Computed values

Ni2HfSb (P63/mmc), (10-10) facet, 7.2 Å thick layer by r2SCAN -> surface energy 2.08 J m⁻²
Y2ScInN4 (Cm) by PBE -> average volume per atom 13.6 Å3/atom
CuCoAs4 (P-1) by PET-OMat-S (machine-learned potential) -> average volume per atom 17.7 Å3/atom
Co2ThAs2 (P4/nmm) by MACE-MPA-0 (machine-learned potential) -> average volume per atom 16.4 Å3/atom